1. alpha-Al₂O₃ [R3̄c, rhombohedral], Y–H complex (Y_Al–Hᵢ), net charge +1 e: r2SCAN (remark: such values missed their lab check) initial-state ΔBE(O 1s) vs. defect-free crystal (single atom at r = 4.3 Å from defect center) 0.48 eV
2. m-HfO₂, Ba–Si complex (Ba_Hf–Si_Hf), net charge -2 e: r2SCAN (remark: such values missed their lab check) initial-state ΔBE(O 1s) vs. defect-free crystal (single atom at r = 4.5 Å from defect center) -0.84 eV
3. ZrSiO4 [I41/amd], Al on Si's site next to interstitial H, charge 0: r2SCAN (remark: such values missed their lab check) initial-state ΔBE(O 1s) vs. defect-free crystal (single atom at r = 0.9 Å from defect center) 1.25 eV, initial-state ΔBE(O 1s) vs. defect-free crystal (single atom at r = 1.9 Å from defect center) -0.65 eV, initial-state ΔBE(O 1s) vs. defect-free crystal (single atom at r = 2.1 Å from defect center) -0.50 eV, initial-state ΔE_B(O 1s), defective minus perfect crystal, for a single atom 2.6 Å from the defect centre (lower signed value of 2 site types there) -0.63 eV, initial-state O 1s core-level shift (CLS, binding-energy scale) from pristine bulk for one atom in the shell 2.6 Å from the defect center, higher in value of the shell's 2 site classes 0.20 eV, initial-state ΔBE(O 1s) vs. defect-free crystal (single atom at r = 2.7 Å from defect center) 0.09 eV
4. rhombohedral perovskite LaAlO₃, Mg–N complex (Mg_Al–N_O), net charge +2 e: r2SCAN (remark: such values missed their lab check) initial-state ΔBE(O 1s) vs. defect-free crystal (single atom at r = 3.1 Å from defect center) 0.75 eV, initial-state ΔBE(O 1s) vs. defect-free crystal (single atom at r = 3.2 Å from defect center) 0.62 eV, initial-state ΔBE(O 1s) vs. defect-free crystal (single atom at r = 3.4 Å from defect center) 0.13 eV, initial-state ΔBE(O 1s) vs. defect-free crystal (single atom at r = 3.6 Å from defect center) -0.05 eV, initial-state ΔBE(O 1s) vs. defect-free crystal (single atom at r = 4.2 Å from defect center) 0.72 eV, initial-state ΔBE(O 1s) vs. defect-free crystal (single atom at r = 4.7 Å from defect center) 0.42 eV